DFT results

According to EAM (force field), Fe2Co9Pd (#156) has a lowest optical phonon at the zone centre (negative if imaginary) of 31.07 cm⁻¹.
According to SevenNet-l3i5 (machine-learned potential), RuGaH6 (#148) (remark: doubtful: the cell is unstable against strain in DFT) has an elastic constant C44 of 6.23 GPa, a Poisson's ratio (Hill average) of 0.164, a longitudinal speed of sound in a polycrystal of 2.389 km/s, a transverse speed of sound in a polycrystal of 1.514 km/s and an elastic Debye temperature of 234.6 K.
According to DFT (PBEsol), Cr2AuN (#59) (remark: not the ground state; doubtful) has a density of states within about 0.2 eV of the Fermi level of 0.833 states/eV per atom.
According to DFT (PBEsol), TiMnCo6 (#123) (+0.5% isotropic strain within the (001) plane) has a lattice constant a of 3.484 Å, a lattice constant c of 6.954 Å, a density of 8.980 g/cm³, a mean distance to the nearest neighbour of 2.418 Å, a shortest distance from Co to its first shell of neighbours of 2.403 Å and a longest distance from Co to its first shell of neighbours of 2.520 Å.